Calculated properties

Task: estimate the DFT-HSE06 result for Ir3Pb2Al [P4/mmm, tetragonal] (lattice parameters set to Ir3Ga2Al values).
Answer: density of states within about 0.2 eV of the Fermi level 0.612 states/eV per atom

Q: What does AM05 give for LiZnGe [F-43m, cubic]?
A: The density of states within about 0.2 eV of the Fermi level is 0.357 states/eV per atom, the mean Fermi velocity is 10.78 10⁵ m/s, the shear modulus (Hill average) is 3.16 GPa, the Young's modulus (Hill average) is 9.29 GPa, the elastic constant C11 is 52.59 GPa and the elastic constant C12 is 45.98 GPa.

Q: What does DFT (LDA) give for CsErTe2 [R-3m] (remark: not the ground state)?
A: The density of states within about 0.2 eV of the Fermi level is 4.413 states/eV per atom, the mean Fermi velocity is 0.341 10⁵ m/s, the spin polarisation near the Fermi level is -94.17 % and the largest spin moment on one atom is 2.560 μB.

Task: estimate the HSE12 result for WMoAl2 [Cmmm].
Answer: density of states within about 0.2 eV of the Fermi level 0.410 states/eV per atom and mean Fermi velocity 8.948 10⁵ m/s